[DD-RSH-CAM] wurtzite CdS, Au interstitial defect: distance from the Au atom to its nearest neighbour, S (charge +1) = 2.29 Å
[LAK with a full core hole on r²SCAN geometries] amorphous indium gallium zinc oxide with an atomic ratio of In:Ga:Zn = 2:3:1, O atom (neighbours Ga at 1.88 Å (which has 4 O), Zn at 2.09 Å (4 O), In at 2.21 Å (5 O), Ga at 2.23 Å (5 O); 2.1 Å from the defect) at an O vacancy (charge +2; the missing O was bonded to 1 In and 2 Ga; nearest metals In at 2.0 Å, Ga at 2.3 Å, Ga at 2.5 Å, Ga at 3.5 Å and Ga at 3.7 Å), broadening = 1 eV, energy calibrated to expt. ZnO peak (remark: not checked against measurements; a learned potential made the glass; includes a lasting rearrangement of the glass): peak cross-section of the O K-edge absorption (1st of 2 peaks) = 1.73 Mb, peak cross-section of the O K-edge absorption (2nd of 2 peaks) = 0.48 Mb
[ωB97M-V/C-PCM//B3LYP-D4] aqueous cleavage of the Si-C bond of Si(OH)F2-CH2SiH3 (a cluster model of SiC or SiCO) by HF with H3O⁺, microsolvated by 3 additional H2O, c(preassociated etchant) = 1 mol/L, associative path (remark: this method missed its lab check): Gibbs energy barrier at 25 °C (largest rise from the reactants or any minimum reached first) = 147.9 kJ/mol, log10 of the Eyring rate per bond in s⁻¹ (25 °C, 1 mol/L of preassociated etchant) = -13.1
[RPBE at r²SCAN's lattice] BN (space group F-43m), interstitial N, charge +1, D2d symmetry, local vibrational mode: the only one, mainly a stretch of N-N: harmonic wavenumber = 1669 cm-1
[r²SCAN+rVV10] chlorine-covered α-cristobalite SiO₂(101) at 4.9 Cl atoms/nm², etch step (*O)2SiCl2 + HCl(g) + H2O(g) → (*O)SiCl3 + *OH + H2O(g) (HCl breaking the Si-O back bond, with H2O as the proton's relay; once the site has reacted with 1 HCl), 1.63 nm² surface cell: highest occupied level of the slab (before the step, relative to vacuum) = -8.29 eV, lowest unoccupied level of the slab (before the step, relative to vacuum) = -1.85 eV, change in the cell's outward dipole (at the transition state, from the surface before the step) = 0.15 e Å
[rev-vdW-DF2] a-HfO₂ with 6.7 surface OH sites per nm², band of the O-H stretch of hydrogen-bonded OH bonded to two Hf (one mode per cell) at the reacting site before the step O-H* + SiMe3(NMe2) → O-SiMe3* + HNMe2, cell area 1.2 nm² (remark: such values missed their lab check in r2SCAN+rVV10; one small patch, and a learned potential made the glass): harmonic wavenumber = 3329 cm-1
[r²SCAN] Al₃Pt₂ (space group P3̄m1), N at a vacancy of Pt near Pt on Al's site, single substitution at one Al site, Wyckoff 2d: relaxation volume (180-site supercell) = -4.6 Å³, distance from the defect atom to the nearest Al atom = 1.89 Å, Bader charge of the N defect atom = -2.43 e
[harmonic transition-state theory on optB88-vdW//rev-vdW-DF2] reaction Rh(MeCp)(chd)* → Rh(cyclo[C(CH2)CHCHCHCH])(chd)* + H* on Rh(111), chd: 1,3-cyclohexadiene (remark: the same calculation in rev-vdW-DF2 missed its lab check on barriers; an adsorbate's ring lies on the surface, and has nearly left its metal): log10 of the backward rate constant in s⁻¹ (300 °C, per site at unit coverages) = -8.3
[HSE06 ΔSCF on r²SCAN+rVV10 geometries] β-Si3N4(0001) with 6.0 OH and 6.0 NH per nm², N atom (in C11H24N3Zr; bonded to 2 C and Zr; N-C 1.45 Å, N-Zr 2.11 Å) of reacted ZrCp(NMe2)3 (turned into C11H24N3Zr (with H from the slab, on O)), coverage 0.67 per nm² (remark: its lab check passed, but had no case like this; the surface is metastable, as it has a lower form; other products may be lower): core-level N 1s binding energy (from the vacuum level of the adsorbate-free surface, calibrated to one measured line) = 402.61 eV, core-level N 1s binding-energy shift (relative to the substrate's own line) = -0.29 eV
[r²SCAN+rVV10] ordered Ga₀.₅Al₀.₅Sb (space group P4̄m2), substitutional Na impurity at the Ga site, chemically ordered alloy (remark: this charge state isn't settled): Bader charge of the Na atom (defect charge 0) = 0.77 e
[RPBE//r²SCAN+rVV10] Si(100)-(2×1), with one I on each dimer atom, etch step (*Si)2(*SiI)SiI + I(g) → Si-I-Si, with the radical bridging the two atoms whose bond has parted (I• breaking the Si-Si back bond), 1.18 nm² cell (remark: r2SCAN+rVV10 missed its lab check on barriers; a higher saddle may lie on the way; a lower path may exist; includes the strain of a crowded layer; its electronic state is in doubt; semilocal DFT tends to lower or remove radicals' barriers; the saddle may be that of another motion): activation barrier (from the adsorbed state) = 1.81 eV, reverse barrier (from an intermediate) = 0.15 eV, overall barrier (largest rise from any state to a later one) = 1.91 eV
[DD-PBE0 on HSE06 geometries] diamond-cubic Ge (space group Fd-3m), Bi on Ge's site next to P on Ge's site, at the measured lattice, charge +1, spin 1/2, about Cs symmetry, nucleus: Ge with 4 Ge at 2.44 to 2.45 Å, 5.95 Å from the atom with the most spin, mean of 2 alike (remark: this charge is never the stable one; the isotropic part lacks core polarization): isotropic ⁷³Ge hyperfine coupling a = -14.5 MHz, axial ⁷³Ge hyperfine coupling b (A∥ = a + 2b) = -0.34 MHz